Relaxed structures from a DFT study of an As vacancy near the interface of Al2O3 on cation-terminated In0.5Ga0.5As(001)

They can include metastable forms and reference structures, such as a clean host or a free molecule. Learned potentials proposed many of the starting structures, and made any amorphous part.

A periodic cell (Al58As47Ga28H2In28O98, charge -2, net moment 1 μB), relaxed in r2SCAN:
261
Lattice="11.849 0 0 0 11.7451 0 0.4268 0.5867 31.418" pbc="T T T"
In 6.624 5.555 0.019
In 0.466 0.134 0.064
Ga 9.156 3.148 0.086
O 7.925 10.636 0.123
Ga 2.686 3.42 0.331
In 11.423 6.646 0.315
In 6.179 0.099 0.457
Ga 2.928 9.207 0.88
Ga 8.988 9.307 0.907
As 4.301 4.938 1.567
As 7.647 1.897 1.663
As 10.245 4.756 1.687
As 1.666 1.722 1.837
As 7.492 7.575 1.78
As 1.521 7.564 1.886
As 10.548 10.856 1.905
As 4.434 10.698 2.011
In 5.892 3.421 3.031
Ga 9.009 0.45 3.246
In 0.061 3.299 3.152
Ga 3.036 6.155 3.277
Ga 8.862 6.183 3.251
In 6.018 9.064 3.341
Ga 3.013 0.429 3.407
In 0.087 9.232 3.371
As 4.47 1.907 4.707
As 10.308 1.929 4.739
As 1.643 4.725 4.716
As 7.52 4.717 4.708
As 10.31 7.656 4.699
As 7.637 10.649 4.679
As 4.337 7.684 4.781
As 1.698 10.66 4.857
Ga 8.976 9.165 6.15
In 6.035 0.371 6.155
In 11.906 0.454 6.228
Ga 3.048 3.312 6.173
Ga 8.93 3.328 6.217
In 0.086 6.236 6.196
In 6.005 6.236 6.22
Ga 3.039 9.163 6.282
As 10.302 10.658 7.623
As 7.597 1.831 7.682
As 1.664 1.943 7.698
As 4.403 4.741 7.665
As 10.335 4.777 7.686
As 1.671 7.682 7.713
As 7.662 7.703 7.665
As 4.431 10.674 7.66
Ga 3.03 0.415 9.08
Ga 8.972 0.367 9.133
Ga 3.064 6.178 9.148
In 6.041 9.18 9.091
In 11.874 9.198 9.105
In 6.016 3.308 9.158
Ga 9.049 6.257 9.186
In 11.943 3.414 9.264
As 4.482 7.655 10.514
As 1.676 10.681 10.486
As 4.392 1.837 10.6
As 10.345 1.816 10.623
As 7.652 4.766 10.61
As 7.614 10.623 10.597
As 10.464 7.676 10.707
As 1.635 4.968 10.789
Ga 2.751 8.869 11.832
Ga 2.967 3.296 12.011
Ga 8.993 9.131 12.027
In 5.952 0.291 12.056
In 11.919 0.278 12.057
Ga 9.054 3.351 12.104
In 6.072 6.262 12.061
In 0.705 7.058 12.415
As 4.237 10.391 13.252
As 10.526 4.891 13.413
As 1.648 1.825 13.496
As 7.632 1.814 13.467
As 4.432 4.705 13.47
As 7.693 7.638 13.597
As 10.357 10.484 13.552
Ga 3.014 11.922 14.708
In 11.819 8.597 14.836
In 5.949 9.177 14.793
Ga 8.994 0.303 14.896
In 5.954 3.145 14.991
In 11.849 3.271 14.981
Ga 9.052 6.009 15.028
Ga 3.283 5.846 15.247
As 1.481 10.546 16.064
As 4.46 1.408 16.286
As 7.44 10.748 16.285
As 4.517 7.608 16.386
As 10.373 1.618 16.477
As 7.626 4.502 16.496
As 1.697 4.624 16.548
As 10.316 7.395 16.722
Ga 2.825 9.041 17.358
Ga 8.728 9.096 17.491
Ga 3.065 2.823 17.627
In 6.446 6.412 17.777
In 0.41 0.414 17.949
Ga 8.867 2.819 17.988
In 6.083 0.381 18.237
O 1.532 7.942 18.168
In 0.397 6.183 18.303
O 7.342 8.154 18.39
O 1.625 2.036 18.588
O 7.861 1.472 18.91
O 4.347 3.29 18.926
H 9.605 3.714 19.024
O 2.779 10.024 19.051
O 8.736 10.143 19.127
O 3.417 5.993 19.494
O 4.341 0.676 19.577
Al 1.364 8.956 19.577
O 0.748 4.589 19.749
O 5.707 10.21 19.678
Al 4.612 4.8 19.761
O 6.107 5.789 19.78
Al 7.207 9.281 19.759
O 11.511 9.297 19.832
O 11.667 11.726 19.914
Al 1.171 2.915 20.048
Al 10.202 10.607 20.107
Al 4.032 10.762 20.109
O 11.815 6.927 20.482
Al 4.399 2.214 20.557
Al 8.043 1.441 20.724
O 11.489 2.465 20.804
O 6.303 2.17 20.883
O 2.301 8.295 20.932
Al 3.139 6.787 20.971
O 9.605 0.461 21.1
O 2.624 2.903 21.072
Al 0.504 5.475 21.235
O 7.225 8.184 21.192
Al 6.233 6.682 21.341
Al 11.035 8.315 21.336
O 4.785 3.992 21.356
O 9.621 9.521 21.414
O 8.598 3.064 21.488
Al 11.459 0.802 21.595
O 3.21 10.593 21.776
Al 10.329 3.252 21.93
Al 6.744 3.657 21.89
O 7.377 11.887 21.896
O 2.168 5.635 21.973
O 4.588 6.907 21.972
O 4.337 1.166 22.153
O 11.002 4.875 22.22
O 6.964 5.408 22.341
O 1.281 0.893 22.363
Al 3.111 4.051 22.419
O 9.927 7.363 22.465
Al 8.524 8.526 22.49
O 0.373 9.02 22.519
Al 2.19 9.22 22.455
Al 6.02 1.055 22.585
Al 9.016 11.454 22.786
Al 2.904 12.078 22.802
O 10.902 11.409 23.008
O 11.05 2.293 23.239
O 6.555 2.662 23.339
Al 10.328 5.998 23.476
O 1.643 3.719 23.592
O 2.917 8.074 23.623
O 4.199 4.725 23.68
O 8.58 9.933 23.666
Al 1.074 2.03 23.77
Al 3.842 6.532 23.787
O 7.638 7.653 23.825
Al 11.842 10.198 23.812
O 8.874 1.134 23.924
Al 7.323 5.95 24.024
O 1.83 10.307 24.056
O 8.994 5.134 24.204
O 2.836 1.267 24.335
O 6.208 12.167 24.349
O 11.797 6.325 24.434
Al 7.367 1.741 24.579
Al 1.229 5.072 24.726
O 5.307 6.774 24.734
Al 10.355 1.638 24.879
Al 8.204 8.903 25.095
Al 2.44 8.955 25.09
O 12.134 1.392 25.208
Al 5.076 4.648 25.238
O 6.843 4.754 25.228
O 2.676 5.909 25.245
O 11.057 9.522 25.23
O 6.379 9.507 25.376
O 9.513 7.524 25.542
Al 8.588 4.102 25.679
Al 11.444 7.737 25.704
O 10.29 3.321 25.754
Al 6.101 11.19 25.83
Al 3.73 1.446 25.865
O 4.667 3.01 25.948
Al 5.425 8.123 25.9
O 7.875 2.483 26.04
O 1.282 8.285 26.203
O 3.761 8.732 26.211
O 9.787 12.193 26.236
O 1.079 4.27 26.303
O 4.599 11.776 26.506
O 8.62 9.662 26.688
Al 10.319 10.467 26.702
Al 0.779 1.013 26.827
O 4.58 5.34 26.912
Al 2.66 5.081 27.029
O 2.432 1.469 27.104
Al 11.456 3.639 27.085
Al 9.418 6.627 27.059
O 11.183 6.552 27.064
O 6.612 7.441 27.07
O 12.133 11.139 27.059
O 8.79 5.004 27.211
O 6.977 12.015 27.174
Al 8.505 1.212 27.331
Al 2.633 8.074 27.605
Al 4.914 3.634 27.728
O 11.589 2.037 27.841
O 1.946 6.429 27.983
Al 7.644 8.806 28.04
Al 5.659 6.303 28.144
O 3.156 3.782 28.198
O 10.84 9.431 28.219
Al 5.453 12.06 28.349
O 4.955 2.055 28.448
O 6.35 4.565 28.439
O 4.196 7.538 28.404
O 6.058 9.685 28.426
O 8.907 2.597 28.467
Al 12.137 6.189 28.48
O 8.894 7.445 28.46
Al 12.229 10.401 28.633
Al 3.12 1.928 28.746
Al 8.109 4.154 28.671
O 11.791 4.468 28.678
O 1.98 9.502 28.691
O 9.272 11.992 28.783
O 3.745 11.867 29.118
Al 10.565 1.411 29.2
Al 5.215 8.535 29.448
Al 10.001 8.462 29.481
O 8.436 9.478 29.521
O 6.225 7.096 29.733
O 11.458 7.184 29.701
O 11.767 11.766 29.71
Al 3.045 10.456 29.766
Al 8.112 11.143 29.795
O 6.555 12.01 29.82
O 1.762 2.113 29.897
Al 0.685 3.52 30.026
O 8.544 4.689 30.295
O 10.945 2.645 30.562
O 4.193 9.364 30.595
H 4.135 3.337 30.761
O 1.5 4.668 31.056
O 10.452 8.836 31.197
O 2.158 10.802 31.239

A periodic cell (Al58As47Ga28H2In28O98, charge -1), relaxed in r2SCAN:
261
Lattice="11.849 0 0 0 11.7451 0 0.4268 0.5867 31.418" pbc="T T T"
In 6.523 5.645 0.027
In 0.473 0.121 0.073
Ga 9.093 3.147 0.098
O 7.891 10.612 0.131
Ga 2.67 3.324 0.253
In 11.433 6.622 0.28
In 6.146 0.074 0.47
Ga 2.918 9.178 0.866
Ga 8.984 9.29 0.86
As 4.399 4.746 1.533
As 7.665 1.824 1.675
As 10.27 4.716 1.666
As 1.698 1.677 1.835
As 1.561 7.478 1.848
As 7.548 7.479 1.756
As 10.565 10.788 1.895
As 4.44 10.632 2.019
In 0.071 3.229 3.146
In 5.946 3.285 3.113
Ga 3.126 6.085 3.219
Ga 9.048 0.377 3.252
Ga 8.905 6.087 3.261
In 6.023 8.972 3.315
In 0.111 9.141 3.347
Ga 3.027 0.355 3.415
As 7.674 10.542 4.649
As 4.484 1.801 4.742
As 10.344 1.844 4.744
As 1.728 4.621 4.664
As 7.547 4.648 4.724
As 10.339 7.572 4.684
As 4.359 7.597 4.759
As 1.704 10.58 4.835
In 0.144 6.133 6.141
In 6.068 0.251 6.159
Ga 3.065 3.192 6.225
Ga 8.962 3.243 6.216
In 5.997 6.145 6.228
Ga 9.017 9.076 6.158
In 11.93 0.354 6.252
Ga 3.043 9.084 6.262
As 10.393 4.685 7.637
As 7.655 7.626 7.633
As 7.631 1.731 7.656
As 4.393 4.671 7.69
As 1.677 7.604 7.681
As 10.367 10.534 7.657
As 4.437 10.568 7.653
As 1.698 1.777 7.768
Ga 9.019 0.276 9.118
In 6.019 3.194 9.131
Ga 9.062 6.166 9.102
In 6.06 9.113 9.091
Ga 3.058 0.206 9.204
Ga 3.024 6.129 9.166
In 11.926 9.057 9.19
In 11.968 3.321 9.259
As 7.737 4.632 10.511
As 4.55 7.522 10.503
As 10.417 1.689 10.609
As 4.388 1.768 10.601
As 7.615 10.588 10.565
As 10.369 7.566 10.674
As 1.763 10.37 10.708
As 1.594 4.912 10.792
In 6.079 0.363 12.044
Ga 9.074 3.215 12.05
Ga 3 3.283 12.02
In 6.172 6.071 11.993
Ga 8.93 9.065 12.011
Ga 3.254 8.808 12.147
In 11.999 11.925 12.098
In 11.993 6.515 12.591
As 4.441 4.723 13.417
As 4.468 10.53 13.355
As 1.655 1.804 13.501
As 7.656 1.846 13.517
As 10.305 10.464 13.484
As 10.377 4.648 13.594
As 7.621 7.595 13.561
Ga 3.293 6.886 14.095
Ga 3.004 11.905 14.742
In 11.662 8.598 14.811
Ga 9.034 0.299 14.909
In 6.019 9.184 14.944
In 5.896 3.193 15.017
Ga 9 6.087 15.077
In 11.919 3.198 15.174
As 2.173 4.55 16.035
As 1.456 10.467 16.019
As 4.52 1.323 16.29
As 4.39 7.607 16.306
As 7.528 10.769 16.324
As 7.605 4.507 16.506
As 10.408 1.531 16.555
As 10.371 7.323 16.739
Ga 3.103 2.772 17.541
Ga 2.805 9.087 17.454
Ga 8.789 9.051 17.455
In 6.37 6.456 17.673
Ga 8.878 2.809 17.987
In 0.525 12.055 18
In 1.586 5.778 18.118
O 1.508 7.847 18.177
In 6.112 0.345 18.263
O 7.339 8.148 18.335
O 1.633 2.059 18.558
O 7.85 1.486 18.92
O 4.306 3.336 18.901
H 9.602 3.706 19.024
O 2.857 10.102 18.971
O 8.713 10.13 19.122
O 3.332 6.007 19.49
O 4.378 0.721 19.596
O 0.799 4.642 19.738
Al 4.605 4.825 19.738
O 6.025 5.887 19.727
Al 0.971 8.444 19.705
Al 7.197 9.28 19.698
O 5.729 10.252 19.653
O 11.292 9.265 19.816
O 11.664 11.703 19.941
Al 1.182 2.933 20.029
Al 10.132 10.664 20.098
Al 4.025 10.792 20.07
Al 4.4 2.257 20.547
Al 8.032 1.493 20.726
O 11.944 7.121 20.662
O 11.501 2.508 20.798
O 6.3 2.241 20.886
O 2.329 8.364 20.877
Al 3.141 6.851 21.005
O 9.6 0.535 21.084
O 2.621 2.933 21.065
Al 0.502 5.546 21.207
O 7.21 8.226 21.171
O 4.766 4.059 21.337
Al 6.227 6.722 21.305
Al 10.922 8.438 21.438
O 8.593 3.121 21.488
O 9.543 9.69 21.518
Al 11.455 0.827 21.568
O 3.221 10.662 21.769
Al 10.327 3.301 21.908
Al 6.764 3.703 21.893
O 7.367 11.948 21.901
O 2.174 5.673 21.963
O 4.594 6.945 21.957
O 10.966 4.957 22.149
O 4.329 1.255 22.169
O 6.963 5.461 22.32
O 1.262 0.943 22.364
Al 3.101 4.083 22.408
Al 2.179 9.301 22.401
O 9.842 7.441 22.475
Al 8.428 8.616 22.519
O 0.352 9.15 22.494
Al 6.01 1.113 22.588
Al 9.009 11.475 22.769
Al 2.9 12.144 22.786
O 10.888 11.501 23.035
O 11.032 2.399 23.259
O 6.552 2.721 23.346
Al 10.29 6.045 23.438
O 1.622 3.772 23.578
O 2.88 8.114 23.576
O 4.179 4.763 23.677
O 8.516 10.002 23.716
Al 1.041 2.086 23.762
Al 3.804 6.569 23.788
O 7.58 7.712 23.845
Al 11.849 10.297 23.825
O 8.862 1.174 23.92
Al 7.295 6.001 24.015
O 1.827 10.362 24.057
O 8.972 5.195 24.212
O 2.809 1.315 24.336
O 6.186 0.48 24.361
O 11.754 6.377 24.402
Al 7.363 1.784 24.575
Al 1.187 5.12 24.704
O 5.269 6.82 24.727
Al 10.327 1.693 24.871
Al 2.412 8.985 25.054
Al 8.165 8.957 25.119
O 12.106 1.451 25.21
Al 5.056 4.672 25.225
O 6.817 4.81 25.228
O 2.632 5.96 25.224
O 11.033 9.582 25.215
O 6.349 9.562 25.407
O 9.474 7.59 25.554
Al 8.552 4.156 25.696
Al 11.404 7.79 25.683
O 10.249 3.373 25.779
Al 6.086 11.25 25.841
Al 3.704 1.48 25.861
Al 5.399 8.166 25.887
O 7.843 2.533 26.044
O 4.639 3.045 25.951
O 1.251 8.326 26.179
O 3.728 8.762 26.189
O 9.758 0.513 26.261
O 1.043 4.317 26.288
O 4.582 11.825 26.528
O 8.597 9.717 26.706
Al 10.291 10.523 26.687
Al 0.752 1.058 26.82
O 4.537 5.375 26.89
Al 2.627 5.118 27.001
O 11.149 6.581 27.036
O 2.405 1.502 27.107
Al 11.431 3.675 27.082
Al 9.383 6.668 27.052
O 6.58 7.483 27.075
O 12.105 11.186 27.052
O 8.726 5.059 27.242
O 6.957 12.067 27.201
Al 8.471 1.295 27.356
Al 2.607 8.113 27.573
Al 4.863 3.675 27.722
O 11.563 2.076 27.856
O 1.925 6.469 27.959
Al 7.634 8.851 28.041
Al 5.604 6.344 28.119
O 3.108 3.822 28.191
O 10.83 9.46 28.201
Al 12.117 6.221 28.438
O 4.172 7.578 28.389
O 6.06 9.719 28.447
Al 5.428 12.119 28.354
O 4.92 2.105 28.461
O 8.789 2.682 28.519
O 6.271 4.627 28.461
O 8.869 7.475 28.468
Al 12.221 10.423 28.608
Al 3.087 1.962 28.746
Al 8.015 4.235 28.713
O 11.766 4.506 28.676
O 1.969 9.535 28.674
O 9.25 12.067 28.816
O 3.72 11.908 29.137
Al 10.589 1.407 29.225
Al 5.193 8.571 29.429
Al 9.999 8.488 29.459
O 8.445 9.518 29.519
O 6.181 7.117 29.743
O 11.444 7.195 29.676
O 11.769 11.774 29.716
Al 3.029 10.481 29.761
Al 8.088 11.178 29.791
O 6.528 12.042 29.834
O 1.726 2.139 29.905
Al 0.648 3.548 30.018
O 8.327 4.759 30.429
O 10.898 2.686 30.555
O 4.178 9.383 30.583
H 4.127 3.275 30.682
O 1.5 4.661 31.064
O 10.463 8.826 31.178
O 2.144 10.784 31.248

A periodic cell (Al58As47Ga28H2In28O98, charge -1), relaxed in r2SCAN:
261
Lattice="11.849 0 0 0 11.7451 0 0.4268 0.5867 31.418" pbc="T T T"
In 6.545 5.664 0.031
In 0.499 0.126 0.087
Ga 9.11 3.155 0.093
O 7.907 10.622 0.138
Ga 2.694 3.339 0.26
In 11.446 6.653 0.287
In 6.163 0.095 0.467
Ga 2.946 9.2 0.872
Ga 9.005 9.309 0.87
As 4.414 4.783 1.532
As 7.677 1.85 1.67
As 10.282 4.741 1.655
As 1.712 1.702 1.844
As 7.564 7.503 1.761
As 1.578 7.516 1.851
As 10.581 10.815 1.902
As 4.453 10.666 2.019
In 0.088 3.274 3.137
In 5.966 3.323 3.108
Ga 9.063 0.417 3.248
Ga 3.15 6.137 3.215
Ga 8.927 6.115 3.259
In 6.038 9.009 3.308
Ga 3.044 0.391 3.421
In 0.133 9.176 3.358
As 1.728 4.699 4.64
As 7.678 10.59 4.634
As 4.499 1.847 4.732
As 10.35 1.902 4.732
As 7.567 4.686 4.723
As 10.352 7.612 4.684
As 4.388 7.639 4.769
As 1.721 10.621 4.847
Ga 9.016 9.126 6.137
In 6.083 0.3 6.152
In 0.091 0.42 6.232
Ga 3.081 3.288 6.166
Ga 8.977 3.292 6.227
In 0.156 6.191 6.16
In 6.048 6.201 6.236
Ga 3.067 9.129 6.271
As 10.328 10.626 7.608
As 7.63 1.79 7.664
As 1.695 1.92 7.684
As 4.431 4.711 7.659
As 10.392 4.748 7.662
As 1.704 7.649 7.695
As 7.7 7.681 7.656
As 4.463 10.628 7.651
Ga 9 0.335 9.131
Ga 3.06 0.387 9.07
In 6.044 3.267 9.148
Ga 3.091 6.149 9.148
In 6.069 9.142 9.1
In 11.902 9.167 9.094
Ga 9.095 6.229 9.17
In 0.126 3.384 9.269
As 4.502 7.624 10.513
As 1.7 10.653 10.468
As 4.415 1.809 10.591
As 10.369 1.789 10.613
As 7.682 4.739 10.581
As 7.634 10.601 10.59
As 10.488 7.651 10.694
As 1.657 4.947 10.784
Ga 2.768 8.843 11.835
In 11.945 0.252 12.05
Ga 2.989 3.273 12.007
Ga 9.009 9.103 12.016
In 5.972 0.268 12.058
Ga 9.073 3.327 12.095
In 6.099 6.227 12.052
In 0.705 7.027 12.431
As 4.255 10.372 13.247
As 10.541 4.87 13.403
As 1.665 1.806 13.488
As 7.647 1.799 13.459
As 4.454 4.68 13.465
As 10.369 10.465 13.534
As 7.708 7.615 13.584
Ga 3.03 11.903 14.705
In 11.821 8.592 14.835
In 5.962 9.153 14.79
Ga 9.006 0.281 14.885
In 5.97 3.123 14.996
In 11.86 3.251 14.976
Ga 9.067 5.991 15.022
Ga 3.306 5.821 15.247
As 1.494 10.531 16.057
As 4.462 1.396 16.291
As 7.442 10.74 16.273
As 4.527 7.59 16.385
As 10.376 1.6 16.467
As 7.641 4.491 16.494
As 1.702 4.613 16.539
As 10.32 7.386 16.713
Ga 2.834 9.028 17.359
Ga 8.728 9.09 17.483
Ga 3.063 2.814 17.631
In 6.458 6.398 17.779
In 0.415 0.406 17.939
Ga 8.872 2.801 17.986
In 6.079 0.372 18.242
O 1.529 7.94 18.163
In 0.404 6.177 18.297
O 7.344 8.147 18.386
O 1.616 2.034 18.59
O 7.848 1.471 18.912
O 4.339 3.292 18.928
H 9.621 3.685 19.022
O 2.777 10.023 19.045
O 8.727 10.146 19.113
O 3.398 5.995 19.492
O 4.334 0.681 19.583
Al 1.355 8.959 19.569
O 0.73 4.588 19.748
Al 7.201 9.28 19.749
O 5.703 10.218 19.666
Al 4.597 4.805 19.761
O 6.094 5.792 19.781
O 11.503 9.303 19.824
O 11.653 11.731 19.902
Al 1.159 2.916 20.05
Al 10.188 10.609 20.097
Al 4.022 10.767 20.108
O 11.801 6.932 20.475
Al 4.389 2.22 20.561
Al 8.028 1.453 20.727
O 11.48 2.469 20.822
O 6.29 2.182 20.89
O 2.287 8.303 20.928
Al 3.12 6.793 20.967
O 9.591 0.467 21.095
O 2.612 2.909 21.073
Al 0.486 5.48 21.232
O 7.209 8.192 21.189
Al 6.217 6.69 21.34
Al 11.021 8.318 21.329
O 4.771 4.003 21.359
O 9.608 9.521 21.401
O 8.585 3.074 21.493
Al 11.45 0.796 21.575
O 3.192 10.607 21.773
Al 10.315 3.258 21.94
Al 6.729 3.672 21.893
O 7.367 11.909 21.913
O 2.15 5.643 21.972
O 4.57 6.915 21.968
O 4.323 1.18 22.164
O 10.982 4.886 22.22
O 6.951 5.423 22.349
O 1.26 0.907 22.37
Al 3.094 4.06 22.418
Al 2.174 9.231 22.448
O 9.911 7.372 22.467
Al 8.511 8.538 22.485
O 0.357 9.03 22.514
Al 6.006 1.074 22.597
Al 9.006 11.478 22.79
Al 2.886 12.091 22.805
O 10.89 11.426 22.998
O 11.027 2.335 23.275
O 6.543 2.684 23.347
Al 10.308 6.005 23.474
O 1.629 3.731 23.596
O 2.901 8.088 23.62
O 4.181 4.739 23.681
O 8.575 9.95 23.658
Al 1.041 2.048 23.772
Al 3.826 6.547 23.778
O 7.623 7.675 23.83
Al 11.827 10.212 23.801
O 8.867 1.146 23.944
Al 7.303 5.972 24.031
O 1.812 10.32 24.052
O 8.976 5.162 24.236
O 2.815 1.271 24.346
O 11.772 6.343 24.436
O 6.196 12.194 24.369
Al 7.36 1.765 24.585
Al 1.205 5.088 24.72
O 5.291 6.799 24.724
Al 10.33 1.679 24.906
Al 8.194 8.932 25.089
Al 2.421 8.967 25.083
O 12.111 1.433 25.228
Al 5.053 4.657 25.235
O 6.817 4.782 25.244
O 2.65 5.927 25.239
O 11.042 9.551 25.228
O 6.372 9.539 25.383
O 9.492 7.562 25.555
Al 8.553 4.137 25.716
Al 11.419 7.758 25.698
O 10.256 3.355 25.803
Al 3.714 1.458 25.869
Al 5.414 8.15 25.879
Al 6.102 11.221 25.853
O 7.853 2.511 26.048
O 4.639 3.029 25.959
O 1.262 8.306 26.205
O 3.745 8.746 26.208
O 9.769 0.497 26.281
O 1.055 4.292 26.307
O 4.597 11.804 26.533
O 8.607 9.7 26.685
Al 10.306 10.503 26.69
Al 0.765 1.041 26.834
O 4.546 5.363 26.902
Al 2.636 5.101 27.013
O 2.418 1.486 27.116
Al 11.443 3.66 27.101
O 11.155 6.563 27.057
Al 9.39 6.654 27.061
O 6.581 7.473 27.079
O 12.122 11.167 27.061
O 6.973 12.046 27.208
O 8.724 5.051 27.255
Al 8.479 1.287 27.376
Al 2.619 8.092 27.594
Al 4.873 3.664 27.732
O 11.575 2.058 27.872
O 1.934 6.45 27.977
Al 7.638 8.848 28.029
Al 5.608 6.338 28.131
O 3.12 3.806 28.204
O 10.832 9.454 28.207
O 4.177 7.562 28.415
O 6.057 9.718 28.427
Al 5.44 12.1 28.357
O 4.936 2.09 28.464
O 8.76 2.679 28.529
O 6.268 4.625 28.483
Al 12.124 6.209 28.458
O 8.874 7.474 28.468
Al 12.233 10.404 28.617
Al 8.01 4.235 28.727
O 11.774 4.494 28.693
O 1.979 9.518 28.69
Al 3.102 1.949 28.752
O 9.268 12.07 28.836
O 3.73 11.898 29.137
Al 10.627 1.378 29.248
Al 5.207 8.573 29.43
Al 9.999 8.488 29.463
O 8.443 9.519 29.512
O 6.206 7.129 29.744
O 11.449 7.197 29.686
O 11.794 11.754 29.73
Al 3.04 10.474 29.766
Al 8.101 11.178 29.8
O 6.537 12.029 29.839
O 1.742 2.129 29.915
Al 0.668 3.541 30.03
O 8.342 4.773 30.433
O 10.916 2.676 30.564
O 4.199 9.389 30.589
H 4.153 3.281 30.697
O 1.52 4.661 31.066
O 10.473 8.848 31.175
O 2.164 10.792 31.253
